First-principles data

Zn3Se2S (No. 9), Li-for-Zn substitution, site 4a at 0 0.08 0; DD-RSH-CAM (remark: further charges may be stable); transition level above valence band (+1/-1): 0.11 eV; transition level below conduction band (+1/-1): 3.20 eV
V2Te2O9 (No. 14), C-for-O substitution, site 4e at 0.19 0.64 0.95; HSE06; transition level above valence band (+4/+3): 2.28 eV; transition level below conduction band (+4/+3): 0.96 eV; transition level above valence band (+1/0): 2.70 eV; transition level below conduction band (+1/0): 0.53 eV; transition level above valence band (0/-2): 2.81 eV; transition level below conduction band (0/-2): 0.42 eV
In5Bi3S12 (No. 12), Pr-for-Bi substitution, site 4i at 0.32 0 0.77; HSE06 (remark: 4f levels left out); transition level above valence band (+2/0): 0.72 eV; transition level below conduction band (+2/0): 1.37 eV
Ca5Ge3O11 (No. 2), Ca on the Ge site, site 2i at 0.45 0.43 0.27; DD-RSH-CAM; transition level above valence band (-1/-2): 3.95 eV; transition level below conduction band (-1/-2): 3.20 eV
InCu2BSe4 (No. 82), Cu vacancy, site 2c at 0 0.5 0.25; r2SCAN with HSE06 band edges; transition level above valence band (0/-1): 0.09 eV; transition level below conduction band (0/-1): 1.63 eV
sinoite (disilicon dinitride oxide), N vacancy; r2SCAN (remark: v_N(+3) can rearrange into a lower defect; v_N can rearrange into a lower defect); transition level above valence band (+3/+1): -0.35 eV
SnCdSbP (No. 9), Li-for-Cd substitution; DD-RSH-CAM; transition level above valence band (0/-1): 0.02 eV; transition level below conduction band (0/-1): 0.56 eV
potassium hexaiodotellurate(IV) (No. 14), I vacancy, site 4e at 0.16 0.0 0.25; HSE06; transition level above valence band (+1/0): 1.09 eV; transition level below conduction band (+1/0): 1.08 eV; transition level above valence band (0/-1): 1.55 eV; transition level below conduction band (0/-1): 0.61 eV
delafossite silver aluminium oxide (No. 166), Al interstitial; HSE06 (remark: further charges may be stable); transition level above valence band (+3/+2): 0.45 eV; transition level below conduction band (+3/+2): 2.35 eV; transition level above valence band (+2/+1): 0.88 eV; transition level below conduction band (+2/+1): 1.93 eV
defect chalcopyrite Al2HgSe4 (No. 82), H interstitial; DD-RSH-CAM; transition level above valence band (+1/-1): 2.38 eV; transition level below conduction band (+1/-1): 0.52 eV
Sr3P4 (Fdd2), C on P's site, site 16b at 0.08 0.5 1.0; HSE06; transition level above valence band (+1/0): 0.99 eV; transition level below conduction band (+1/0): 0.50 eV; transition level above valence band (0/-1): 1.31 eV; transition level below conduction band (0/-1): 0.19 eV
Zn3YN3 (No. 194), H interstitial; DD-RSH-CAM; transition level above valence band (+1/0): 2.06 eV; transition level below conduction band (+1/0): 0.00 eV
zinc blende aluminium nitride, Al on the N site; HSE06 (remark: further charges may be stable); transition level above valence band (+4/+3): 2.19 eV; transition level below conduction band (+4/+3): 2.37 eV; transition level above valence band (+3/+2): 2.64 eV; transition level below conduction band (+3/+2): 1.92 eV; transition level above valence band (+2/+1): 3.34 eV; transition level below conduction band (+2/+1): 1.22 eV
RbMgAsI6 (P312), interstitial H; r2SCAN+rVV10 with HSE06 band edges; transition level above valence band (0/-1): 1.46 eV; transition level below conduction band (0/-1): 1.76 eV
zinc telluride, Ni-for-Zn substitution; r2SCAN+rVV10 with HSE06 band edges; transition level above valence band (0/-1): 1.13 eV; transition level below conduction band (0/-1): 1.19 eV; transition level below conduction band (-1/-2): 0.15 eV
dipotassium tritelluride (No. 62), As-for-Te substitution, site 4c at 0.38 0.25 0.19; r2SCAN+rVV10 with HSE06 band edges (remark: further charges may be stable); transition level above valence band (0/-1): 0.93 eV; transition level below conduction band (0/-1): 0.33 eV
zinc aluminate spinel (No. 227), Al on the Zn site; HSE06; transition level above valence band (+1/0): 5.92 eV; transition level below conduction band (+1/0): 0.07 eV
α-Al2O3 (R-3c), Ge on Al's site next to interstitial O; PBE0; transition level above valence band (+2/+1): 1.39 eV; transition level above valence band (+1/-1): 4.11 eV; transition level above valence band (-1/-3): 6.41 eV
hafnium(IV) silicate (No. 141), Y-Y pair (Y_{Hf}–Y_{Hf}); r2SCAN; transition level above valence band (0/-1): 0.11 eV; transition level above valence band (-1/-2): 0.37 eV
copper cadmium germanium selenide (No. 31), Co-for-Cu substitution; r2SCAN with HSE06 band edges; transition level above valence band (+1/0): 0.75 eV; transition level below conduction band (+1/0): 0.19 eV
CuP10 (P-1), S on P's site, site 2i at 0.25 0.91 0.55; HSE06; transition level above valence band (+1/0): 1.38 eV; transition level below conduction band (+1/0): 0.29 eV; transition level above valence band (0/-1): 1.47 eV; transition level below conduction band (0/-1): 0.20 eV
Ge2SeS (Pmc21), V on Ge's site, site 2b at 0.5 0.36 0.25; r2SCAN+rVV10 with HSE06 band edges (remark: further charges may be stable); transition level above valence band (+1/0): 0.15 eV; transition level below conduction band (+1/0): 1.41 eV; transition level above valence band (0/-2): 1.31 eV; transition level below conduction band (0/-2): 0.24 eV
Be2SnGeP4 (I-4), Sb on Ge's site; r2SCAN with HSE06 band edges (remark: further charges may be stable); transition level above valence band (+1/0): 1.32 eV; transition level below conduction band (+1/0): 0.31 eV
In2Li2SiSe6 (No. 9), Sn-for-In substitution, site 4a at 0.02 0.4 0.31; HSE06; transition level above valence band (+1/0): 1.71 eV; transition level below conduction band (+1/0): 0.74 eV; transition level above valence band (0/-1): 1.86 eV; transition level below conduction band (0/-1): 0.60 eV